Calculated properties

gas-phase reaction WCl5(PMe3) → WCl5 + PMe3 | PBE0-D3(BJ) | W-P bond length to the leaving ligand in the reactant: 2.580 angstrom | cumulative Wiberg-Mayer bond order of the leaving ligand to the remaining fragment: 0.53 | relaxed bond force constant k_relaxed for the bond that dissociates: 130 N/m | atoms-in-molecules (AIM) charge on the leaving ligand in the reactant: 0.30 e | unrelaxed electronic dissociation energy: 230 kJ/mol